First-principles data

Compound & Space group & Method & Result \\
\hline
Sr2Au6SiAs & Pmmn & r²SCAN & 5d-projected electron count per Au site in the occupied bands 9.7; EF-referenced center of mass of the occupied Au 5d partial DOS -4.87 eV; 3p-projected electron count per Si site in the occupied bands 3.3; EF-referenced center of mass of the occupied Si 3p partial DOS -4.20 eV; 4s-projected electron count per As site in the occupied bands 1.8; EF-referenced center of mass of the occupied As 4s partial DOS -11.67 eV \\
langasite-type La3Ga5GeO14 & - & r²SCAN & 4p-projected electron count per Ga site in the occupied bands 0.8; mean energy of the filled gallium 4p states measured from the valence band edge -2.92 eV; 4s-projected electron count per Ge site in the occupied bands 0.6; mean energy of the filled germanium 4s states measured from the valence band edge -6.89 eV; 4p-projected electron count per Ge site in the occupied bands 0.9; mean energy of the filled germanium 4p states measured from the valence band edge -3.78 eV \\
SrV2F12 & P-4m2, no. 115 & r2SCAN+rVV10 & 3d-projected electron count per V site in the occupied bands 2.6; mean energy of the filled vanadium 3d states measured from the valence band edge -3.53 eV; 2p-projected electron count per F site in the occupied bands 5.4; mean energy of the filled fluorine 2p states measured from the valence band edge -1.79 eV \\
SrLa2Pd9 & R-3m & r²SCAN & 5d-projected electron count per La site in the occupied bands 2.0; EF-referenced center of mass of the occupied La 5d partial DOS -2.85 eV; 4f-projected electron count per La site in the occupied bands 0.2; EF-referenced center of mass of the occupied La 4f partial DOS -2.30 eV; 4d-projected electron count per Pd site in the occupied bands 9.4; EF-referenced center of mass of the occupied Pd 4d partial DOS -2.70 eV \\
Ca3PbTi4O12 & Pm, no. 6 & r²SCAN & 6s-projected electron count per Pb site in the occupied bands 1.9; mean energy of the filled lead 6s states measured from the valence band edge -5.14 eV; 6p-projected electron count per Pb site in the occupied bands 0.9; mean energy of the filled lead 6p states measured from the valence band edge -3.72 eV; 3d-projected electron count per Ti site in the occupied bands 2.0; mean energy of the filled titanium 3d states measured from the valence band edge -3.76 eV \\
Ta3GaN & Cmcm, no. 63 & r²SCAN & 5d-projected electron count per Ta site in the occupied bands 3.8; EF-referenced center of mass of the occupied Ta 5d partial DOS -3.07 eV; 4s-projected electron count per Ga site in the occupied bands 1.1; EF-referenced center of mass of the occupied Ga 4s partial DOS -7.98 eV; 4p-projected electron count per Ga site in the occupied bands 2.4; EF-referenced center of mass of the occupied Ga 4p partial DOS -3.59 eV \\
Hf4Zn3Ga & Pmmm, no. 47 & r²SCAN & 5d-projected electron count per Hf site in the occupied bands 3.4; EF-referenced center of mass of the occupied Hf 5d partial DOS -2.02 eV; 3d-projected electron count per Zn site in the occupied bands 9.9; EF-referenced center of mass of the occupied Zn 3d partial DOS -7.43 eV; 4s-projected electron count per Ga site in the occupied bands 1.1; EF-referenced center of mass of the occupied Ga 4s partial DOS -7.13 eV \\
TiOF & P2/m, no. 10 & r2SCAN+U & 3d-projected electron count per Ti site in the occupied bands 2.1; mean energy of the filled titanium 3d states measured from the valence band edge -3.94 eV; 2p-projected electron count per O site in the occupied bands 5.0; mean energy of the filled oxygen 2p states measured from the valence band edge -5.23 eV; 2p-projected electron count per F site in the occupied bands 5.6; mean energy of the filled fluorine 2p states measured from the valence band edge -6.72 eV \\
Ni2AsSe3 & P-3m1, no. 164 & r2SCAN+rVV10 & 4p-projected electron count per Se site in the occupied bands 4.3; EF-referenced center of mass of the occupied Se 4p partial DOS -3.95 eV \\
VMnRu4Si2 & R-3m, no. 166 & r²SCAN & 3d-projected electron count per V site in the occupied bands 3.7; EF-referenced center of mass of the occupied V 3d partial DOS -3.49 eV; 3d-projected electron count per Mn site in the occupied bands 5.6; EF-referenced center of mass of the occupied Mn 3d partial DOS -3.03 eV; 4d-projected electron count per Ru site in the occupied bands 7.5; EF-referenced center of mass of the occupied Ru 4d partial DOS -3.38 eV \\
KCuPO4 & Cmce, no. 64 & r2SCAN+U & 3p-projected electron count per K site in the occupied bands 6.0; mean energy of the filled potassium 3p states measured from the valence band edge -11.26 eV; 3d-projected electron count per Cu site in the occupied bands 9.2; mean energy of the filled copper 3d states measured from the valence band edge -3.46 eV; 3p-projected electron count per P site in the occupied bands 1.1; mean energy of the filled phosphorus 3p states measured from the valence band edge -5.01 eV \\
BaBr4 & P-1, no. 2 & r2SCAN+rVV10 & 5p-projected electron count per Ba site in the occupied bands 6.0; mean energy of the filled barium 5p states measured from the valence band edge -11.64 eV; 4p-projected electron count per Br site in the occupied bands 5.4; mean energy of the filled bromine 4p states measured from the valence band edge -1.70 eV \\